GGA-PBEsol predicts that Li₄Ba₂AsP₃ (Amm2) has a D_calc of 3.894 g/cm3, a mean nearest-neighbor separation of 2.639 Å, an a-axis length of 6.275 Å, a cell length b of 6.271 Å, a c lattice constant of 10.19 Å and an avg. distance from As to its 5 NNs of 2.596 Å.

GGA-PBEsol gives a substitutional Ti impurity at the Sc site in K₃ScCl₆ (R-3) (sublattice concentration 1/4) a net spin magnetisation per cell of 1 μB and a maximum site-projected spin moment of 0.827 μB.

r2SCAN+rVV10 gives Hf₁₀Ge₇ (P-31m) a mean density of states in a window of roughly ±0.4 eV centred on EF of 0.502 states/eV per atom.

DFT-LDA gives the (11-20) facet of KICl₂ (P6₃/mmc) (12.5-Å-thick slab) a CBM depth below vacuum of 3.9 eV.

r2SCAN meta-GGA predicts that Cd substituting for Ga in Ti4GaN2 (Cmcm) (1 in 6) has a mean density of states in a window of roughly ±0.4 eV centred on EF of 0.446 states/eV per atom.

GGA-PBEsol gives a substitutional Li impurity at the Ni site (site 3 of 3) in FeNi₆ (I4/mmm) (dopant: Li, 8.33%) an a-axis length of 2.457 Å, a c lattice constant of 24.35 Å, a mean dopant–neighbour distance over the 12 closest atoms of 2.455 Å and a per-atom volume change ΔV/V0 of 0.152 %.

PET-OMat-S (machine-learned potential) gives a neutral Te-site vacancy in Ag₃Te (C2/m) (32-atom supercell, Te-rich conditions) an E_f of 0.9 eV.

r2SCAN+rVV10 predicts that NbSnPtS₆ (P3m1) has a mean density of states in a window of roughly ±0.4 eV centred on EF of 0.218 states/eV per atom.